{"compound": "Sr2Ir", "space_group": "Fm-3m", "method": "DFT (r2SCAN)", "number of electrons in occupied 5d states per Ir atom": 9.0, "E_F-referenced center of mass of the occupied Ir 5d partial DOS [eV]": -1.42}
{"compound": "Na2Al2ZrS6", "space_group": "C2/m", "method": "DFT (r2SCAN)", "theoretical direct band gap [eV]": 2.18}
{"compound": "La2YIr", "space_group": "Pnma", "method": "DFT (r2SCAN)", "total m_s (with SOC) [μB per formula unit]": 0.40}
{"compound": "C13H12ClNO3S", "space_group": "P-1", "method": "r2SCAN+rVV10", "number of electrons in occupied 2p states per C atom": 2.8, "centroid of the occupied C 2p PDOS (E_VBM = 0) [eV]": -5.07, "number of electrons in occupied 1s states per H atom": 0.6, "centroid of the occupied H 1s PDOS (E_VBM = 0) [eV]": -6.01, "number of electrons in occupied 2p states per O atom": 4.6, "centroid of the occupied O 2p PDOS (E_VBM = 0) [eV]": -4.29}
{"compound": "Ba2CaF8", "space_group": "Cm", "method": "r2SCAN shifted to the HSE06 gap", "theoretical E_onset − E_g [eV]": 0.10, "direct absorption onset at α = 10 μm⁻¹ [eV]": 3.40, "α at 589 nm (direct transitions only) [per μm]": 0.00, "η_max of an ideal 0.5 μm thick solar cell (direct transitions only) [%]": 3.2}
{"compound": "Mg5Ni6Ge", "space_group": "Immm", "method": "DFT (r2SCAN)", "ħω_p [eV]": 4.97, "v_F,rms [×10⁵ m/s]": 4.63, "ρ·λ [×10⁻¹⁶ Ω m²]": 9.86, "minimum plasma frequency [eV]": 4.74, "Drude plasma energy (maximum over directions) [eV]": 5.39, "ρ × λ (best axis) [×10⁻¹⁶ Ω m²]": 8.78}
{"compound": "NaZn(CO3)(OH)", "space_group": "Pc", "method": "r2SCAN shifted to the HSE06 gap", "refractive index along a* (λ = 589 nm)": 1.54, "real part of the refractive index for E ∥ b at 589 nm": 1.64, "refractive index along the c axis at 589 nm": 1.65}
{"compound": "GaTaVO6", "space_group": "P42nm", "method": "r2SCAN+U", "maximum spin moment within an atomic sphere [μB]": 0.82, "splitting between spin-up and spin-down bands averaged over the top 1 eV of filled states [eV]": 0.020, "splitting between spin-up and spin-down bands averaged over the bottom 1 eV of empty states [eV]": 0.048, "energy change from the most favourable altermagnetic order to the most favourable competing order [meV per magnetic atom]": -0.1}
{"compound": "Cs4CuAuAs2", "space_group": "C2/m", "method": "r2SCAN+rVV10 shifted to the HSE06 gap", "long-wavelength index of refraction": 2.60, "electronic part of the relative permittivity (ε_el)": 6.77, "n at 589 nm": 3.16, "double refraction at long wavelengths": 0.466, "double refraction for 589 nm light": 1.074, "direct absorption onset at α = 1 μm⁻¹ [eV]": 1.72}
{"compound": "AgGaSeS", "space_group": "Cc", "method": "DFT (r2SCAN)", "m_e* at 22° from the ab-plane normal [m₀]": 0.14, "effective mass of electrons at an angle of 22° to the crystallographic a axis [m₀]": 0.16, "effective mass of electrons along the crystallographic b axis [m₀]": 0.16}
{"compound": "Fe3OF5", "space_group": "P21", "method": "hybrid DFT (HSE06)", "theoretical band gap [eV]": 1.93}
{"compound": "K3YIr2O9", "space_group": "P63/mmc", "method": "DFT (r2SCAN)", "E above hull [meV/atom]": 0.0, "cohesive energy [eV/atom]": 4.80, "ρ_calc [g/cm^3]": 5.54, "formation enthalpy with spin-orbit coupling [eV/atom]": -1.714}
{"compound": "YNi3Si3", "space_group": "I4/mmm", "method": "DFT (r2SCAN)", "absorption cross section per particle volume (C_abs/V) for a small sphere immersed in water, 400 to 700 nm [μm²/μm³]": 17, "absorption cross section per particle volume (C_abs/V) for a small sphere immersed in water, 700 to 1350 nm [μm²/μm³]": 8.7}
{"compound": "CaCuAl2", "space_group": "Cmcm", "method": "DFT (r2SCAN)", "bulk modulus B [GPa]": 58}
{"compound": "Na2TlNpS4", "space_group": "P2/m", "method": "DFT (r2SCAN)", "absolute local spin moment on Np including SOC [μB]": 2.48, "absolute local spin moment on S including SOC [μB]": 0.11}
{"compound": "Ba2PuO5", "space_group": "C2/c", "method": "DFT (r2SCAN)", "absolute local spin moment on Pu including SOC [μB]": 1.78}
{"compound": "Ni4Cu4Zn", "space_group": "I4/mmm", "method": "DFT (r2SCAN)", "G-modulus [GPa]": 75.0, "elastic modulus (E) [GPa]": 198, "Poisson ratio (ν)": 0.32, "ρ_calc [g/cm^3]": 9.23, "bulk modulus under hydrostatic loading [GPa]": 183, "A_U": 1.5}
{"compound": "NbCo3In2", "space_group": "P4/mmm", "method": "DFT (r2SCAN)", "⟨q_Bader⟩(Nb) [e]": 0.99, "⟨q_Bader⟩(Co) [e]": -0.47, "⟨q_Bader⟩(In) [e]": 0.21}
{"compound": "Ba2AuBi3", "space_group": "Pmm2", "method": "r2SCAN+rVV10", "unscreened plasma energy of the conduction electrons [eV]": 2.82, "minimum unscreened ħω_p over polarizations [eV]": 2.21, "energy of the lowest plasmon mode [eV]": 10.21, "solar energy absorption of an opaque layer [%]": 54, "luminous transmittance T_lum for a 10 nm thin film [%]": 32, "width of the photon-energy range with hyperbolic dispersion [eV]": 0.29}
{"compound": "BaSrPd", "space_group": "Imma", "method": "DFT (r2SCAN)", "number of electrons in occupied 5p states per Ba atom": 6.0, "E_F-referenced center of mass of the occupied Ba 5p partial DOS [eV]": -14.22, "number of electrons in occupied 4d states per Pd atom": 9.7, "E_F-referenced center of mass of the occupied Pd 4d partial DOS [eV]": -2.85}
{"compound": "KGd2NbO6", "space_group": "C2/m", "method": "DFT (r2SCAN)", "mean Bader basin volume V_Bader of K [Å^3]": 17.1, "mean Bader basin volume V_Bader of Gd [Å^3]": 14.6, "mean Bader basin volume V_Bader of Nb [Å^3]": 10.3, "mean Bader basin volume V_Bader of O [Å^3]": 14.5}
{"compound": "Ba3Rh2Sn2", "space_group": "Pbcm", "method": "DFT (r2SCAN)", "DOS at the Fermi level (SOC included) [per eV per atom]": 0.56}
{"compound": "SrMgPdGa2", "space_group": "Imm2", "method": "DFT (r2SCAN)", "ε_1 at 633 nm": -6.7, "ε″(633 nm)": 18}
{"compound": "TlNpBr4", "space_group": "C2/c", "method": "r2SCAN+rVV10", "⟨q_Bader⟩(Tl) [e]": 0.71, "⟨q_Bader⟩(Np) [e]": 1.97, "⟨q_Bader⟩(Br) [e]": -0.67}
{"compound": "YAu2Zn4", "space_group": "Cmmm", "method": "DFT (r2SCAN)", "width of the photon-energy range with hyperbolic dispersion [eV]": 0.00, "average imaginary part of the interband relative permittivity (800–2500 nm)": 36}
{"compound": "Na3Mg2MoO6", "space_group": "C2/m", "method": "r2SCAN+U", "conduction-band density-of-states effective mass [m₀]": 12, "effective conduction band density of states (300 K) [cm⁻³]": 1.1e+21, "energy separation to the next conduction band of the same spin [eV]": 0.06, "hole effective mass [m₀]": 14, "hole DOS effective mass [m₀]": 17, "N_v at 300 K [cm⁻³]": 1.8e+21}
{"compound": "Sc2Mg5Zr", "space_group": "Amm2", "method": "DFT (r2SCAN)", "Mg–Mg nearest-neighbor distance [Å]": 3.05, "NN Sc–Mg separation [Å]": 3.05, "NN Mg–Zr separation [Å]": 3.07}
{"compound": "LuHCl2", "space_group": "P63/mmc", "method": "r2SCAN+rVV10", "NN Lu–H separation [Å]": 2.09, "NN Lu–Cl separation [Å]": 2.72}
{"compound": "ZrTiMnIr", "space_group": "F-43m", "method": "DFT (r2SCAN)", "elastic tensor component C11 [GPa]": 373, "elastic tensor component C12 [GPa]": 117, "elastic tensor component C44 [GPa]": 71.4}
{"compound": "Rh7In", "space_group": "Fm-3m", "method": "DFT (r2SCAN)", "ε_1 at 633 nm": -29, "ε″(633 nm)": 21}
{"compound": "NdNi2Sn2", "space_group": "P4/nmm", "method": "DFT (r2SCAN)", "DOS at the Fermi level (SOC included) [per eV per atom]": 0.57}
{"compound": "Cs2GeS4", "space_group": "C2/m", "method": "DFT (r2SCAN)", "electronic band gap at the r2SCAN level without SOC [eV]": 2.74}